crystal & symmetry & case & measured & functional & remark & result \\
\hline
CdBeSi₂As₄ & I4̄ & - & - & DFT-PBEsol & doubtful & me* 0.24 m₀ \\
PbGeIn₂F₁₀ & C2 & - & - & DSH & - & calculated band-gap energy 6.5 eV \\
CoPtGeSi & P4mm & - & - & DFT-HSE06 & - & Poisson's ratio (Voigt–Reuss–Hill average) 0.339 \\
TaMnNi5Rh & Pmmm & -0.8% uniaxial strain along [010] & - & DFT-r2SCAN & - & density of states N(E) averaged over approximately EF ± 0.2 eV 0.653 states/eV per atom; spin polarisation in the vicinity of the Fermi level -37.71 %; largest local magnetic moment (spin contribution) 3.810 μ_B; E(ε) − E(0) 0.687 meV atom⁻¹; longitudinal stress in uniaxial tension (+) or compression (−) -2.351 GPa \\
W4IrRhAl6 & P-3m1 & on the lattice of Nb4IrRhAl6 & - & DFT-r2SCAN & - & density of states N(E) averaged over approximately EF ± 0.4 eV 0.401 states/eV per atom \\
TaNb2S3Se3 & P3m1 & - & - & HSE06+D3(BJ) & doubtful: it includes the strain energy of another functional's geometry & E_f -1.0 eV/atom \\
Ba₂MgAg₃Sn₄ intermetallic & P4̄m2 & - & - & PET-OMat-S (machine-learned potential) & - & E_f -0.4 eV/atom \\
IrCoAl₂ intermetallic & P4/mmm & - & - & DFT-r2SCAN & - & magnetic moment 0.1 Bohr magnetons per atom \\
ordered AgCNTe₀.₇₅S₀.₂₅ & Pm & +3% biaxial strain in the (001) plane & - & GW (G0W0 from HSE06) & doubtful & extinction coefficient k at 589 nm 0.000 \\
Cu₃SbS₄ & Amm2 & Imm2 order & Cu3SbS4 (famatinite, I-42m): density = 4.52 g/cm³ (given as specific gravity) & DFT-r2SCAN & doubtful: a label or description may not fit the structure that was computed & volumetric mass density 4.908 g/cm3; mean NN distance 2.300 Å \\
zirconium titanium germanide Zr₂Ti₃Ge₄ & P2₁/c & - & - & DFT-r2SCAN & - & mean atomic volume 17 Å³/atom \\
In5AlP4Sb2 & Cm & +0.5% uniaxial strain along [010] & - & DFT-PBEsol & - & E(ε) − E(0) 0.161 meV atom⁻¹; longitudinal stress in uniaxial tension (+) or compression (−) 0.387 GPa \\